Calculated properties

CoAl5Te3O18 [P4_2nm, no. 102], (101)-oriented surface, spin polarization neglected
functional: DFT (r2SCAN)
surface formation energy: 1.7 J/m2

Mg3Ga3N5 [P21/c], (100) surface
functional: DFT (r2SCAN)
surface formation energy: 0.7 J/m2

CsAlSb4 [Pnma, no. 62], (102)-oriented surface
functional: r2SCAN+rVV10
remark: perhaps lowered by a distortion
surface formation energy: 0.6 J/m2

Sc2Hg2O [Fd-3m, no. 227], (111)-oriented surface
functional: r2SCAN+rVV10
surface formation energy: 1.0 J/m2

Na6MgCl8 [Fm-3m, no. 225], (211)-oriented surface
functional: DFT (r2SCAN)
surface formation energy: 0.4 J/m2

CuGe2 [Fm-3m, no. 225], (100)-oriented surface
functional: DFT (r2SCAN)
surface formation energy: 0.6 J/m2

LiSrPO4 [P63], (10-10) surface
functional: DFT (r2SCAN)
surface formation energy: 0.8 J/m2

cerium monosulfide (CeS) [Fm-3m, no. 225], (100)-oriented surface
functional: DFT (r2SCAN)
surface formation energy: 0.7 J/m2